At the r2SCAN meta-GGA level, Ir2Ba4O9 in #189 shows a density of 7.14 g/cm³, an energy above competing phases of 29 meV/atom and a cohesive energy of 5.27 eV/atom. At the r2SCAN meta-GGA level, MnTe7Se8O32 in P1 shows a density of 4.72 g/cm³, an energy above competing phases of 25 meV/atom and a cohesive energy of 3.65 eV/atom. At the r2SCAN+rVV10 level, PdGeS in #29 shows a density of 6.85 g/cm³, an energy above competing phases of -43 meV/atom and a cohesive energy of 4.37 eV/atom. According to r2SCAN meta-GGA, Al2InNi5 in #65 has a density of 7.83 g/cm³, an energy above competing phases of 93 meV/atom, a cohesive energy of 4.45 eV/atom and a states at Fermi level of 0.48 per eV per atom. According to r2SCAN+rVV10, silver gallium telluride in #115 has a density of 5.95 g/cm³, an energy above competing phases of 32 meV/atom and a cohesive energy of 3.07 eV/atom. Experiment gives AgGaTe2 (I-42d) a cohesive energy of 2.81 eV per atom (mass spectrometry). Experiment gives AgGaTe2 (chalcopyrite, I-42d) a density of 6.05 g/cm³ (X-ray). According to r2SCAN+U, Mo5SnO8 in #14 has a density of 6.57 g/cm³ and an energy above competing phases of 259 meV/atom. At the r2SCAN meta-GGA level, Sn3AgLa3 in #12 shows a density of 7.02 g/cm³, an energy above competing phases of 27 meV/atom, a cohesive energy of 4.28 eV/atom and a states at Fermi level of 0.46 per eV per atom. According to r2SCANh, Hg15Cd17O32 in C2/m (no spin) has a density of 9.11 g/cm³. At the r2SCAN+rVV10 level, Ra11Sb10 in #71 shows a density of 6.90 g/cm³, an energy above competing phases of 3 meV/atom and a cohesive energy of 3.33 eV/atom. According to r2SCAN meta-GGA, Al4W11 in #2 has a density of 15.15 g/cm³, an energy above competing phases of 76 meV/atom, a cohesive energy of 6.81 eV/atom and a states at Fermi level of 0.50 per eV per atom. According to r2SCAN+rVV10, BiRhDy in #189 has a density of 12.08 g/cm³, an energy above competing phases of -43 meV/atom and a states at Fermi level of 0.49 per eV per atom. At the r2SCAN+rVV10 level, Be2MgP2 in #164 shows a density of 2.44 g/cm³, an energy above competing phases of -89 meV/atom and a cohesive energy of 3.92 eV/atom. According to r2SCAN+U, VMg2O3 in #71 has a density of 4.27 g/cm³ and an energy above competing phases of 5 meV/atom. At the r2SCAN meta-GGA level, Ni7Ca2 in #166 shows a density of 6.51 g/cm³, an energy above competing phases of -3 meV/atom, a cohesive energy of 4.19 eV/atom and a states at Fermi level of 0.72 per eV per atom. At the r2SCAN meta-GGA level, InBiS2 in #166 shows a density of 6.13 g/cm³, an energy above competing phases of 169 meV/atom, a cohesive energy of 3.05 eV/atom and a states at Fermi level of 0.00 per eV per atom. According to r2SCAN meta-GGA, GaAl7O12 in R-3 has a density of 4.33 g/cm³, an energy above competing phases of 8 meV/atom and a cohesive energy of 6.25 eV/atom.